At the DFT-r2SCAN level, ordered SrIn0.25Al0.75 in No. 25 shows a nearest neighbours (Al–Al) of 2.67 Å, a nearest neighbours (In–Al) of 2.78 Å, a nearest neighbours (Sr–Al) of 3.42 Å and a nearest neighbours (Sr–In) of 3.51 Å. According to DFT-r2SCAN, Sc6NiAg2 in No. 38 has a nearest neighbours (Sc–Ni) of 2.58 Å and a nearest neighbours (Sc–Ag) of 2.88 Å. At the DFT-r2SCAN level, La5Cu6 in No. 65 shows a nearest neighbours (Cu–Cu) of 2.45 Å and a nearest neighbours (La–Cu) of 3.00 Å. According to r2SCAN+U+rVV10, TiOSCl6 in No. 2 has a nearest neighbours (O–S) of 1.47 Å, a nearest neighbours (S–Cl) of 2.05 Å and a nearest neighbours (Ti–Cl) of 2.20 Å. At the r2SCAN+rVV10 level, C18H14HgN4S2 in No. 2 shows a nearest neighbours (N–H) of 1.01 Å, a nearest neighbours (C–H) of 1.08 Å, a nearest neighbours (C–N) of 1.33 Å, a nearest neighbours (C–C) of 1.38 Å, a nearest neighbours (C–S) of 1.72 Å and a nearest neighbours (Hg–N) of 2.31 Å. According to r2SCAN+rVV10, K2NaCaBr5 in No. 36 has a nearest neighbours (Na–Br) of 2.72 Å, a nearest neighbours (Ca–Br) of 2.84 Å and a nearest neighbours (K–Br) of 3.18 Å. At the r2SCAN+U level, Ag3CoBr2Cl6 in P-1 shows a nearest neighbours (Co–Cl) of 2.37 Å, a nearest neighbours (Ag–Cl) of 2.41 Å and a nearest neighbours (Ag–Br) of 2.54 Å. According to DFT-r2SCAN, Pd5Au6Zn in No. 71 has a nearest neighbours (Pd–Au) of 2.77 Å and a nearest neighbours (Pd–Zn) of 2.78 Å.